Crystal, Symmetry, Case, Theory, Remark, Energy of formation [eV]
Cu2InGaO4, #164, "neutral native O interstitial (O_i), vs. pure elements, 32 atoms/cell", MACE-MPA-0 (machine-learned potential), -, -0.3
monoclinic Sc2O3, -, "neutral Sc-site vacancy (V_Sc) (site 1 of 3), O-rich environment, 30 atoms per supercell", DFT-r2SCAN, doubtful: it includes the strain energy of another functional's geometry, 4.1
TaNbP2, #44, "neutral native P interstitial (P_i), vs. pure elements, 32 atoms/cell", r²SCAN+SOC, doubtful: it includes the strain energy of another functional's geometry, 3.8
theta-CuGa2, -, "neutral Cu-site vacancy (V_Cu), Ga-rich environment, 24 atoms per supercell", DFT-r2SCAN, doubtful: it includes the strain energy of another functional's geometry, 0.2
PtPdSi, #119, "neutral Si-on-Pd antisite (Si_Pd), vs. pure elements, 24 atoms/cell", MACE-MPA-0 (machine-learned potential), doubtful, 1.8
TiMoS2Se2, #156, "neutral Mo-site vacancy (V_Mo), vs. pure elements, 24 atoms/cell", PBE+D3(BJ), -, 5.5
TiRhCoAl, #99, "neutral Al-site vacancy (V_Al), vs. pure elements, 32 atoms/cell", SCAN, doubtful: it includes the strain energy of another functional's geometry, 2.5
Al2Ga4P3As3, #1, "neutral Ga-on-Al antisite (Ga_Al) (next to 1 As and 3 P), vs. pure elements, 36 atoms/cell", DFT-r2SCAN, -, 0.4
CdSn5S6, #6, "neutral Sn-site vacancy (V_Sn) (site 4 of 5), vs. pure elements, 24 atoms/cell", rVV10, -, 1.7
SiGe, Cm, "neutral Ge vacancy (site 5 of 6), 36-atom cell, Si-rich", DFT-PBEsol, -, 3.2
Al2PAs, P3m1, "neutral As vacancy, 36-atom cell, from the pure elements", DFT-PBE, -, 3.8
Pd2Si, #157, "neutral Pd-site vacancy (V_Pd) (4-fold site), Pd-rich environment, 27 atoms per supercell", PET-OMAD-S (machine-learned potential), -, 1.7
GeIn2Te4, -, "neutral In-on-Ge antisite (In_Ge) in a sheet, vs. pure elements, 28 atoms/cell", PET-MAD-S 1.6 (machine-learned potential), doubtful: the cell's symmetry or starting geometry may have kept it from a lower structure, -0.9
ScAlO3, #161, "neutral Al-site vacancy (V_Al), vs. pure elements, 40 atoms/cell", DFT-PBE, -, 11.6
HfZr4O10, #87, "neutral O-site vacancy (V_O) (next to 4 Zr), vs. pure elements, 45 atoms/cell", DFT-PBE, -, 5.7
BiSb3Se6, -, "neutral Se-site vacancy (V_Se) (site 4 of 6) in a sheet, vs. pure elements, 20 atoms/cell", DFT-PBEsol, -, 1.9